Relaxed structures from a DFT study of these cases:
- the reaction Zr(C2H5)2* + F* + C2H6(g) → Zr(C2H5)3* + HF(g) at a top Zr atom (originally bonded to 6 F) on amorphous ZrF4
- the reaction Zr(C2H5)3* + F* → Zr vacancy + ZrF(C2H5)3(g) at a top Zr atom (originally bonded to 6 F) on amorphous ZrF4
- the reaction Zr* + 4 F* → Zr vacancy + ZrF4(g) at a top Zr atom (originally bonded to 6 F) on amorphous ZrF4
- the reaction Zr* + 4 F* + 3 C2H6(g) → Zr vacancy + ZrF(C2H5)3(g) + 3 HF(g) at a top Zr atom (originally bonded to 6 F) on amorphous ZrF4
- the reaction Zr(C2H5)2* + F* + Zn(C2H5)2(g) → Zr(C2H5)3* + ZnF(C2H5)(g) at a top Zr atom (originally bonded to 6 F) on amorphous ZrF4
- the reaction Zr* + 4 F* + 3 Zn(C2H5)2(g) → Zr vacancy + ZrF(C2H5)3(g) + 3 ZnF(C2H5)(g) at a top Zr atom (originally bonded to 6 F) on amorphous ZrF4
- a top Zr atom (originally bonded to 6 F) carrying 2 C2H5 (the surface has 2 F fewer) on amorphous ZrF4
- a top Zr atom (originally bonded to 6 F) carrying 3 C2H5 (the surface has 3 F fewer) on amorphous ZrF4

They can include metastable forms and reference structures, such as a clean host or a free molecule. Learned potentials proposed many of the starting structures, and made any amorphous part.

A slab (C6F81H15Zr21), relaxed in r2SCAN+rVV10 with the first 29 atoms held:
123
Lattice="11.8 0 0 0 11.8 0 0 0 32.5" pbc="T T F"
F 5.17 3.667 6
F 0.532 4.225 6.299
F 5.885 0.834 6.603
F 3.021 1.759 6.646
F 0.841 9.251 6.901
F 9.832 0.775 7.142
Zr 4.769 2.257 7.186
F 8.232 7.753 7.41
F 10.081 3.403 7.685
F 5.358 6.38 7.696
F 0.776 6.566 7.722
Zr 11.765 4.638 8.037
F 10.121 5.927 7.964
F 6.467 2.883 8.49
F 3.026 7.664 8.563
Zr 1.106 8.451 8.568
F 0.235 2.608 8.72
F 3.941 3.478 8.74
F 10.767 8.273 8.673
F 2.725 10.107 8.707
Zr 10.246 1.605 8.767
F 4.37 0.72 8.857
F 1.751 4.505 8.991
F 11.655 0.06 9.06
Zr 8.93 7.241 9.077
F 4.989 9.115 9.229
Zr 4.928 7.051 9.395
F 8.822 0.213 9.552
F 8.221 5.291 9.582
F 6.932 7.45 9.73
F 8.905 2.828 9.787
F 8.545 9.287 9.761
Zr 4.123 10.9 9.955
F 6.294 10.954 10.032
F 11.178 4.895 10.107
F 5.759 5.2 10.103
F 3.41 5.937 10.145
F 0.652 9.704 10.095
Zr 7.024 3.521 10.325
F 0.815 7.118 10.265
F 2.227 11.68 10.547
Zr 3.128 3.932 10.581
F 10.869 1.408 10.85
F 2.175 2.324 10.875
F 5.018 3.028 10.877
F 10.004 7.066 10.884
F 7.046 1.668 10.996
F 10.282 10.589 11.144
Zr 8.094 10.826 11.074
Zr 0.277 11.547 11.119
F 3.502 9.521 11.358
F 1.45 4.77 11.532
F 4.97 7.503 11.473
F 4.463 0.253 11.598
Zr 11.669 6.096 11.83
F 7.654 4.073 12.158
F 2.456 7.258 12.332
F 8.29 9.232 12.318
F 8.874 0.356 12.377
F 3.868 4.632 12.37
F 6.565 11.065 12.492
F 10.054 5.059 12.561
F 0.817 10.229 12.553
F 0.694 1.008 12.699
F 11.656 7.907 12.778
F 8.079 6.68 13.004
Zr 3.91 8.306 13.092
F 5.065 2.452 13.54
F 6.015 8.426 13.563
F 4.358 10.26 13.606
Zr 5.2 0.434 13.685
F 0.466 5.572 13.666
F 3.129 0.743 13.846
F 9.184 2.599 13.849
F 10.551 10.863 13.893
F 6.249 5.015 14.002
F 2.64 3.14 14.105
Zr 8.389 4.742 14.072
F 4.316 6.624 14.129
F 7.129 1.065 14.18
Zr 7.937 8.337 14.333
F 2.307 8.888 14.285
Zr 9.162 0.6 14.513
Zr 4.31 4.409 14.459
F 9.965 8.436 14.511
Zr 0.181 9.352 14.496
F 8.186 10.478 14.559
Zr 1.362 1.532 14.717
H 2.19 5.802 14.915
F 1.176 11.216 14.861
F 11.096 1.187 15.005
F 10.144 4.865 15.117
F 0.447 3.315 15.18
F 8.185 6.465 15.302
F 0.534 7.498 15.391
F 5.123 0.058 15.516
F 7.768 3.788 15.577
C 2.732 5.383 15.773
F 4.941 3.539 16.004
Zr 0.155 5.413 15.995
F 7.059 8.621 15.978
H 2.292 4.471 16.19
F 11.421 9.786 16.242
F 8.814 0.681 16.345
F 2.134 1.449 16.422
H 3.601 7.271 16.423
H 10.174 7.272 16.686
C 3.105 6.396 16.844
C 10.641 6.551 17.37
H 2.248 6.776 17.419
H 1.161 3.329 17.597
H 8.972 5.163 17.585
H 3.781 5.944 17.571
H 11.314 3.854 17.846
C 0.564 4.218 17.824
H 11.305 7.158 18.003
C 9.566 5.852 18.193
H 8.865 6.565 18.635
H 9.997 5.272 19.011
C 0.965 4.763 19.189
H 2.028 5.013 19.206
H 0.413 5.663 19.46
H 0.805 4.029 19.984

A slab (C6F81H15Zr21), relaxed in r2SCAN+rVV10 with the first 29 atoms held:
123
Lattice="11.8 0 0 0 11.8 0 0 0 32.5" pbc="T T F"
F 5.17 3.667 6
F 0.532 4.225 6.299
F 5.885 0.834 6.603
F 3.021 1.759 6.646
F 0.841 9.251 6.901
F 9.832 0.775 7.142
Zr 4.769 2.257 7.186
F 8.232 7.753 7.41
F 10.081 3.403 7.685
F 5.358 6.38 7.696
F 0.776 6.566 7.722
Zr 11.765 4.638 8.037
F 10.121 5.927 7.964
F 6.467 2.883 8.49
F 3.026 7.664 8.563
Zr 1.106 8.451 8.568
F 0.235 2.608 8.72
F 3.941 3.478 8.74
F 10.767 8.273 8.673
F 2.725 10.107 8.707
Zr 10.246 1.605 8.767
F 4.37 0.72 8.857
F 1.751 4.505 8.991
F 11.655 0.06 9.06
Zr 8.93 7.241 9.077
F 4.989 9.115 9.229
Zr 4.928 7.051 9.395
F 8.822 0.213 9.552
F 8.221 5.291 9.582
F 6.931 7.45 9.732
F 8.905 2.828 9.788
F 8.543 9.288 9.769
Zr 4.123 10.901 9.956
F 6.294 10.953 10.04
F 11.183 4.897 10.1
F 5.759 5.201 10.102
F 3.41 5.938 10.144
F 0.651 9.705 10.096
Zr 7.023 3.522 10.324
F 0.814 7.122 10.268
F 2.228 11.679 10.548
Zr 3.126 3.934 10.579
F 10.87 1.407 10.85
F 2.178 2.322 10.873
F 5.017 3.03 10.877
F 10.001 7.07 10.88
F 7.046 1.669 10.998
F 10.281 10.591 11.15
Zr 8.098 10.83 11.078
Zr 0.278 11.546 11.118
F 3.503 9.524 11.362
F 1.452 4.769 11.531
F 4.965 7.503 11.476
F 4.462 0.251 11.603
Zr 11.664 6.092 11.835
F 7.639 4.081 12.158
F 2.455 7.263 12.339
F 8.293 9.245 12.334
F 8.879 0.368 12.377
F 3.873 4.643 12.365
F 10.048 5.037 12.515
F 6.571 11.073 12.499
F 0.812 10.23 12.557
F 0.701 1.011 12.693
F 11.636 7.91 12.78
F 8.11 6.697 13.016
Zr 3.909 8.309 13.096
F 5.063 2.454 13.535
F 6.017 8.422 13.561
F 4.366 10.261 13.612
Zr 5.206 0.438 13.686
F 0.467 5.573 13.661
F 3.137 0.738 13.868
F 9.181 2.627 13.866
F 10.551 10.869 13.909
F 6.244 5.014 14.003
F 2.641 3.133 14.08
Zr 8.381 4.774 14.062
F 4.316 6.632 14.143
F 7.132 1.086 14.18
F 2.306 8.893 14.292
Zr 7.929 8.361 14.353
Zr 9.162 0.618 14.511
Zr 4.302 4.412 14.45
F 9.955 8.452 14.54
Zr 0.179 9.344 14.498
F 8.185 10.509 14.567
Zr 1.365 1.535 14.708
H 2.183 5.824 14.906
F 1.173 11.228 14.862
F 11.098 1.208 14.991
F 10.134 5.029 15.033
F 0.452 3.335 15.15
F 8.108 6.502 15.321
F 0.518 7.479 15.366
F 5.142 0.06 15.518
F 7.819 3.851 15.612
C 2.711 5.369 15.753
F 4.933 3.539 15.995
Zr 0.151 5.386 16.038
F 7.042 8.689 15.986
H 2.267 4.442 16.126
F 8.833 0.718 16.349
F 11.454 9.779 16.255
F 2.084 1.492 16.441
H 3.668 7.174 16.506
H 10.23 7.288 16.708
C 3.085 6.327 16.872
H 10.449 3.822 17.001
C 10.731 6.624 17.425
H 2.224 6.761 17.402
H 11.36 2.404 17.453
H 3.679 5.81 17.627
C 11.168 3.432 17.757
H 1.534 3.6 17.909
C 0.656 4.243 17.877
H 11.499 7.26 17.897
H 8.963 5.5 18.01
C 9.722 6.147 18.457
H 10.573 3.427 18.67
H 0.659 4.89 18.756
H 9.193 6.987 18.918
H 10.2 5.588 19.264

A slab (C6F81H15Zr21), relaxed in r2SCAN+rVV10 with the first 29 atoms held:
123
Lattice="11.8 0 0 0 11.8 0 0 0 32.5" pbc="T T F"
F 5.17 3.667 6
F 0.532 4.225 6.299
F 5.885 0.834 6.603
F 3.021 1.759 6.646
F 0.841 9.251 6.901
F 9.832 0.775 7.142
Zr 4.769 2.257 7.186
F 8.232 7.753 7.41
F 10.081 3.403 7.685
F 5.358 6.38 7.696
F 0.776 6.566 7.722
Zr 11.765 4.638 8.037
F 10.121 5.927 7.964
F 6.467 2.883 8.49
F 3.026 7.664 8.563
Zr 1.106 8.451 8.568
F 0.235 2.608 8.72
F 3.941 3.478 8.74
F 10.767 8.273 8.673
F 2.725 10.107 8.707
Zr 10.246 1.605 8.767
F 4.37 0.72 8.857
F 1.751 4.505 8.991
F 11.655 0.06 9.06
Zr 8.93 7.241 9.077
F 4.989 9.115 9.229
Zr 4.928 7.051 9.395
F 8.822 0.213 9.552
F 8.221 5.291 9.582
F 6.932 7.449 9.73
F 8.903 2.828 9.786
F 8.546 9.285 9.759
Zr 4.124 10.901 9.957
F 6.296 10.953 10.033
F 11.179 4.895 10.107
F 5.757 5.198 10.102
F 3.408 5.939 10.144
F 0.652 9.703 10.094
Zr 7.023 3.52 10.326
F 0.817 7.118 10.264
F 2.229 11.682 10.546
Zr 3.13 3.936 10.583
F 10.867 1.407 10.847
F 2.175 2.33 10.881
F 5.016 3.027 10.879
F 10.001 7.065 10.885
F 7.045 1.668 10.997
F 10.284 10.584 11.14
Zr 8.098 10.825 11.074
Zr 0.277 11.545 11.114
F 3.513 9.523 11.365
F 1.452 4.777 11.543
F 4.975 7.497 11.475
F 4.469 0.253 11.6
Zr 11.664 6.1 11.827
F 7.656 4.068 12.161
F 2.47 7.257 12.339
F 8.292 9.228 12.315
F 8.879 0.356 12.375
F 3.881 4.644 12.367
F 0.836 10.234 12.545
F 6.573 11.063 12.492
F 10.057 5.049 12.563
F 0.687 1.008 12.691
F 11.661 7.923 12.757
F 8.099 6.679 13.005
Zr 3.924 8.302 13.098
F 5.089 2.46 13.551
F 6.027 8.404 13.567
F 4.388 10.255 13.611
Zr 5.213 0.435 13.685
F 0.442 5.607 13.671
F 3.143 0.734 13.846
F 9.205 2.599 13.856
F 10.565 10.867 13.87
F 6.254 5.028 13.997
F 2.68 3.122 14.081
Zr 8.395 4.745 14.073
F 7.142 1.063 14.176
F 4.306 6.625 14.164
Zr 7.952 8.337 14.335
F 2.325 8.903 14.278
Zr 9.177 0.6 14.513
Zr 4.32 4.405 14.457
F 9.979 8.429 14.502
Zr 0.193 9.358 14.482
F 8.206 10.477 14.554
Zr 1.366 1.535 14.695
H 2.157 5.709 14.845
F 1.189 11.216 14.857
F 11.106 1.167 15.04
F 0.436 3.317 15.014
F 10.146 4.886 15.138
F 8.183 6.464 15.306
F 0.562 7.516 15.375
F 5.135 0.069 15.518
F 7.769 3.784 15.568
C 2.672 5.327 15.735
F 4.948 3.566 16.019
Zr 0.161 5.431 15.996
F 7.078 8.635 15.979
H 2.257 4.393 16.129
F 11.409 9.797 16.221
F 8.806 0.677 16.341
F 2.089 1.511 16.425
H 3.303 7.301 16.383
C 2.953 6.362 16.809
H 10.153 7.341 16.753
H 0.195 3.171 17.401
H 2.075 6.618 17.429
C 10.687 6.616 17.378
H 3.701 5.997 17.513
C 0.527 4.14 17.806
H 9.924 5.931 17.77
H 2.638 3.59 18.043
H 0.329 8.066 18.132
H 11.517 4.466 18.468
C 11.401 7.345 18.514
C 1.788 3.93 18.64
H 2.086 4.849 19.148
H 10.704 7.915 19.137
H 0.129 6.652 19.174
H 1.633 3.174 19.415

A slab (C6F81H15Zr21), relaxed in r2SCAN+rVV10 with the first 29 atoms held:
123
Lattice="11.8 0 0 0 11.8 0 0 0 32.5" pbc="T T F"
F 5.17 3.667 6
F 0.532 4.225 6.299
F 5.885 0.834 6.603
F 3.021 1.759 6.646
F 0.841 9.251 6.901
F 9.832 0.775 7.142
Zr 4.769 2.257 7.186
F 8.232 7.753 7.41
F 10.081 3.403 7.685
F 5.358 6.38 7.696
F 0.776 6.566 7.722
Zr 11.765 4.638 8.037
F 10.121 5.927 7.964
F 6.467 2.883 8.49
F 3.026 7.664 8.563
Zr 1.106 8.451 8.568
F 0.235 2.608 8.72
F 3.941 3.478 8.74
F 10.767 8.273 8.673
F 2.725 10.107 8.707
Zr 10.246 1.605 8.767
F 4.37 0.72 8.857
F 1.751 4.505 8.991
F 11.655 0.06 9.06
Zr 8.93 7.241 9.077
F 4.989 9.115 9.229
Zr 4.928 7.051 9.395
F 8.822 0.213 9.552
F 8.221 5.291 9.582
F 6.929 7.456 9.742
F 8.902 2.82 9.782
F 8.547 9.29 9.77
Zr 4.118 10.898 9.956
F 6.293 10.959 10.033
F 11.196 4.893 10.116
F 5.762 5.209 10.102
F 3.409 5.927 10.118
F 0.642 9.7 10.098
Zr 7.03 3.535 10.336
F 0.802 7.118 10.256
F 2.224 11.659 10.548
Zr 3.117 3.918 10.558
F 2.179 2.294 10.803
F 10.871 1.402 10.856
F 5.014 3.036 10.877
F 10.011 7.03 10.878
F 7.038 1.684 11.015
Zr 8.092 10.836 11.071
Zr 0.273 11.54 11.11
F 10.263 10.59 11.162
F 3.491 9.518 11.357
F 1.453 4.732 11.524
F 4.935 7.494 11.502
F 4.448 0.258 11.602
Zr 11.709 6.098 11.858
F 7.721 4.15 12.113
F 8.859 0.409 12.349
F 3.886 4.687 12.31
F 2.383 7.289 12.263
F 8.207 9.24 12.325
F 6.549 11.082 12.487
F 0.766 10.22 12.56
F 0.771 0.999 12.655
F 10.177 5.047 12.674
F 11.574 7.903 12.816
F 8.224 6.737 13.076
Zr 3.83 8.278 13.107
F 5.039 2.471 13.513
F 4.353 10.231 13.586
Zr 5.207 0.418 13.674
F 0.692 5.645 13.674
F 5.911 8.336 13.684
F 2.627 3.061 13.83
F 3.166 0.688 13.904
F 9.127 2.722 13.948
F 6.101 4.957 13.891
F 10.506 10.92 13.882
F 7.108 1.157 14.137
Zr 8.308 4.845 14.146
F 4.096 6.566 14.186
F 2.233 8.883 14.278
Zr 4.223 4.333 14.362
Zr 7.85 8.421 14.376
Zr 9.131 0.676 14.482
Zr 0.098 9.394 14.506
F 8.126 10.599 14.492
F 9.866 8.504 14.551
Zr 1.383 1.534 14.679
H 10.611 6.038 14.704
F 11.097 1.305 14.841
F 1.134 11.241 14.864
F 0.63 3.37 15.162
F 7.597 6.561 15.289
F 0.361 7.584 15.415
H 10.423 4.415 15.531
F 2.691 5.015 15.508
C 10.087 5.462 15.465
F 5.221 11.781 15.491
F 7.671 3.919 15.669
F 4.808 3.481 15.929
Zr 0.68 5.465 16.032
F 7.237 8.879 16.1
F 11.316 9.891 16.235
F 8.864 0.736 16.328
F 2.174 1.484 16.378
H 9.513 7.176 16.658
C 9.922 6.177 16.787
H 10.961 2.402 16.938
H 2.474 7.231 16.933
H 10.857 6.346 17.371
H 9.277 5.619 17.463
C 1.799 6.634 17.57
C 10.922 3.061 17.805
H 9.917 3.489 17.83
H 1.2 3.658 17.761
C 0.2 4.136 17.767
H 2.44 5.913 18.093
H 0.448 8.277 18.057
C 1.084 7.546 18.562
H 11.01 2.421 18.688
H 0.172 4.732 18.684
H 0.45 6.973 19.244
H 1.785 8.111 19.184
